DFT results

| Formula | Symmetry | System | Functional | Result |
|---|---|---|---|---|
| W2Co3Si | P63/mmc | (11-20) surface | DFT-r2SCAN | surface energy 2.86 J/m² |
| TlFe(CO3)(SeO3) | P31c | - | r2SCAN+U+rVV10 | shear modulus 23 GPa; Young's modulus 60 GPa |